Calculated properties

Within r2SCAN, ordered Rb0.8Li0.2H (space group R-3m) (remark: without LO-TO splitting) is found to have an ω_max(Γ) of 819 cm-1.
MgLiNaS2 (space group P3m1) was studied in PET-MAD-S 1.6 (machine-learned potential) (remark: without LO-TO splitting), where its ω_max(Γ) equals 404 cm-1.
Within r2SCAN, HfRb2IBr5 (space group I4mm) ([110], [001] shear strain component = +1.5%) (remark: without LO-TO splitting) is found to have an ω_max(Γ) of 200 cm-1.
BaTiF6 (space group R-3m) (-1.2% uniaxial strain along [11-20]) was studied in PBEsol (remark: without LO-TO splitting), where its ω_max(Γ) equals 608 cm-1.
antimony(III) fluoride (space group Ama2) (P = 1 GPa) was studied in rVV10 (remark: doubtful: it relaxed to a cell whose proportions differ from the given one's by over 8%; without LO-TO splitting), where its ω_max(Γ) equals 517 cm-1.
AlAg2AsS4 (space group P1) was studied in PBEsol (remark: without LO-TO splitting), where its ω_max(Γ) equals 463 cm-1.
Nb3B4 (space group Immm) was studied in HSE06 (remark: without LO-TO splitting), where its ω_max(Γ) equals 767 cm-1.
Within r2SCAN, Ag3Pd5 (space group Cmmm) (uniaxial strain ∥ [010]: -0.8%) (remark: without LO-TO splitting) is found to have an ω_max(Γ) of 201 cm-1.
Within PET-OMat-S (machine-learned potential), In5B2Sb7 (space group I-4m2) (remark: without LO-TO splitting) is found to have an ω_max(Γ) of 432 cm-1.
Ca2HgNBi (space group P4/mmm) was studied in PET-OMAD-S (machine-learned potential) (remark: without LO-TO splitting), where its ω_max(Γ) equals 396 cm-1.
Within HISS, Sc2Te (space group I4/mmm) (remark: without LO-TO splitting) is found to have an ω_max(Γ) of 308 cm-1.
Within HISS+SOC, ZnFr4Sb2 (space group R-3m) (remark: without LO-TO splitting) is found to have an ω_max(Γ) of 279 cm-1.